Simulation summary

Calculations on LaAlO₃ in its perovskite form (coherently strained (001) film, biaxial ε_∥ = -2%, I4/mcm symmetry, referred to pseudocubic axes with b ≥ a) with PBEsol on r²SCAN+rVV10 geometries (remark: not checked against measurements) yield an average a-axis dynamical effective charge of lanthanum of 4.37 e, an average Born effective charge of La along the b axis of 4.37 e, a mean Born effective charge Z*_cc of La of 4.63 e, an average a-axis dynamical effective charge of aluminum of 2.90 e, an average Born effective charge of Al along the b axis of 2.90 e and a mean Born effective charge Z*_cc of Al of 2.91 e.